{"compound": "FePd", "space_group": "P4/nmm, #129", "system": "(100) facet", "method": "r²SCAN", "surface energy [J/m2]": 1.9}
{"compound": "AgPSe", "space_group": "Pnma, #62", "system": "(211) facet", "method": "r²SCAN", "surface energy [J/m2]": 0.3}